Simulation summary

Compound	Symmetry	System	Method	Remark	Result
Ba₂SrCaTa₂O₉	P3̄m1	-	PBEsol	-	elastic constant C44 83.77 GPa; frequency of the highest optical mode at Γ in the computed cell 839.5 cm^-1; Hill-averaged Poisson ratio 0.278; aggregate compressional wave velocity VP 5.698 km/s; transverse sound velocity vt of the polycrystalline aggregate 3.159 km/s; Debye temperature (elastic) 432.1 K
Rb5TlC2O6F2	Pm	-	PBEsol	-	formation energy per atom -1.88 eV per atom
Fr₂HfF₆	P3̄m1	-	PET-MAD-S 1.6 (machine-learned potential)	-	lowest Γ-point phonon frequency excluding acoustic modes (imaginary reported as negative) 46.38 cm^-1
Ti₃MoN₄	P6̄m2	lattice fixed to that of W₃MoN₄	LDA	-	electronic DOS in a window of about ±0.2 eV centered on the Fermi energy 0.717 states/eV per atom
VRhSb	F4̄3m	2.5 GPa	MACE-MPA-0 (machine-learned potential)	without LO-TO splitting	highest Γ-point phonon frequency 189 cm^-1
ZrRuBr6	P31m	-	r2SCAN+rVV10	-	ρ 4.858 g/cm3; average distance from each atom to its closest neighbor 2.553 Å; unit-cell parameter a 6.601 Å; length of lattice vector c 6.084 Å; mean bond length between the Br site and its 2 nearest neighbours 2.591 Å
Pb₂Ge₃C	Imm2	-	PBEsol	-	lowest Γ-point phonon frequency excluding acoustic modes (imaginary reported as negative) 19.32 cm^-1
CdAlAsS	R3m	lattice fixed to that of CdGaAsS	TASK	-	calculated direct band gap 2.641 eV
ordered In₀.₅Ga₀.₅As₀.₅Sb₀.₅	Pmm2	-4.5% [100] uniaxial strain, lateral dimensions fixed	MACE-MPA-0+D3(BJ) (machine-learned potential)	without LO-TO splitting	highest Γ-point phonon frequency 255 cm^-1
tin tetrachloride	I4̄2m	-	GLLB-SC	-	calculated direct band gap 6.443 eV
Bi₂Te₂O₇	C2/m	-	MACE-MPA-0 (machine-learned potential)	-	Voigt–Reuss–Hill shear modulus 13.15 GPa; Hill-averaged Young's modulus 32.68 GPa; Hill-averaged Poisson ratio 0.243; aggregate compressional wave velocity VP 2.390 km/s; transverse sound velocity vt of the polycrystalline aggregate 1.393 km/s; Debye temperature (elastic) 177.2 K
CaCu₄Tl	F4̄3m	-	r²SCAN	-	ρ 8.771 g/cm3; average distance from each atom to its closest neighbor 2.696 Å; unit-cell parameter a 7.228 Å; mean bond length between the Tl site and its 16 nearest neighbours 3.029 Å
Al₂Si₂S₅O	Cm	-	SevenNet-0 (machine-learned potential)	-	cell volume per atom 18.4 Å^3/atom
CoIn	Pm3̄m	lattice fixed to that of RhIn	HSE06	-	net spin moment 0.83 μB per atom
Ti₂Ag₃	C2/m	-	r²SCAN	-	spin polarisation in the vicinity of the Fermi level 15.10 %
CaRu2Zn2B	P4/mmm	-	HISS	without LO-TO splitting	highest Γ-point phonon frequency 525 cm^-1